Simulation summary

crystal  symmetry  measured  theory  remark  result
KSbSe2  P2/c  -  r2SCAN  doubtful: this method may have relaxed the cell to another structure than the given one  calculated band-gap energy 1.37 eV
chalcopyrite CdSnAs2  -  Young's modulus = 75.3 GPa  PBE  -  Voigt–Reuss–Hill shear modulus 22.12 GPa; VRH Young's modulus 57.33 GPa; C11 67.18 GPa; C12 37.08 GPa; C13 36.81 GPa; C33 65.71 GPa